Q: What does RPBE + Boltzmann transport give for D022 NbPd3 (remark: the same calculation in r2SCAN missed its lab check)?
A: The electron-phonon resistivity at 373 K along [100] is 15.8 μΩ-cm, the ρph along the c axis at 373 K is 29.1 μΩ-cm and the phonon-limited electrical resistivity at 373 K, averaged over directions is 18.6 μΩ-cm.

Task: estimate the r²SCAN+rVV10 result for MoCl5 adsorbed on a full inhibitor layer of 1-octanethiol (bound by OctSH + OH* → C8H17S* + H2O; 4.5 per nm²), less one molecule per cell, on amorphous Al2O3 surface with an OH density of 7.2 nm⁻² (1.11 nm² periodic slab model) (remark: not checked against measurements; includes a rearrangement of the surface; one patch of a glass that a learned potential made; the slab has a lower form).
Answer: non-dissociative adsorption energy (negative if bound) -1.39 eV

Q: What does DFT-r2SCAN give for a Cl interstitial (Cl_i) in rutile MgF2 in P42/mnm (remark: the spin is unsure; a lower state may be missing; the guest may have taken a host atom's site)?
A: The no. of unpaired e⁻ (charge +3) is 0.0, the no. of unpaired e⁻ (charge +2) is 1 and the local magnetic moment on the Cl atom in charge state +2, within its PAW sphere is 0.49 Bohr magnetons.

Q: What does DFT-r2SCAN give for an N dangling bond (backed by two Si) with added H near the interface of SiO2 on Si3N4 (0.4 Å from interface 1 on the amorphous Si3N4 side) (remark: one site in one model; shallow levels aren't counted; a lower structure may be missing)?
A: The stable charge state across the a-Si3N4 band gap is 0.00 e.

Q: What does optB88-vdW//rev-vdW-DF2 give for SiHCl3 surface species on a NbSi2(10-12) slab with silicon termination (remark: the same calculation in rev-vdW-DF2 missed its lab check; some starts fell apart, so it may be short-lived)?
A: The ΔE_ads (negative for stable adsorption) is -0.50 eV and the E_form (ref. HCl(g), SiH4(g), H2(g)) is -3.00 eV.

Q: What does DFT-r2SCAN give for an O atom (bonded to 1 In, 1 Ga and 1 Zn; to 1 In, 1 Ga and 2 Zn without the defect; 2.16 Å from the defect) at an O vacancy (charge 0; the missing O was bonded to 2 In and 1 Ga; nearest metals In at 1.7 Å, In at 1.8 Å, Ga at 2.2 Å, Ga at 2.9 Å and In at 3.4 Å) in low-density non-crystalline InGaZnO4 (mass density 5.24 g/cm³) (remark: such values missed their lab check; a learned potential made the glass; the sign means little, as η is near 1)?
A: The oxygen-17 quadrupolar coupling C_Q is -3.29 MHz and the quadrupolar asymmetry parameter ηQ is 0.93.

Task: estimate the ωB97M-V//ωB97X-D3(BJ) result for gaseous Rh(MeCp) (name: (methylcyclopentadienyl)rhodium) (remark: not checked against measurements).
Answer: ionisation energy (vertical) 6.48 eV, adiabatic IP 6.30 eV, E(neutral) − E(anion) with both at the neutral equilibrium geometry 0.43 eV, EA_ad 0.50 eV and VDE (anion) 0.51 eV

Task: estimate the DFT-r2SCAN result for V_O near the interface of m-HfO2 (001) over amorphous SiO2 (site in the amorphous SiO2 film, 2.0 Å off interface 1, CN = 2 (Si)) (remark: one site in one model; a metastable level in HSE06; a nearby site is lower; a lower state of another sort isn't counted; the same calculation in HSE06 missed its lab check).
Answer: Fermi level above the monoclinic HfO2 VBM at which charge states +1 and 0 have equal formation energy 3.29 eV